Calculated properties

free-electron attachment to vapor-phase SiF(NH3) releasing one fluorine atom and leaving Si(NH3)⁻ as a loosely bound adduct of its fragments; ωB97M-V//ωB97X-D3(BJ) (remark: not checked against measurements); thermochemical threshold Eth(0 K) 5.40 eV
Al/Ni-terminated NiAl(110) surface with adsorbed Al(CH3CH(CH2)CH3)2Cl; detailed balance with unit sticking on optB88-vdW//rev-vdW-DF2 (remark: the same calculation in rev-vdW-DF2 missed its lab check on binding energies); log10 k_des(200 °C) in s⁻¹ 1.1; log10 k_des(300 °C) in s⁻¹ 4.1; log10 k_des(400 °C) in s⁻¹ 6.2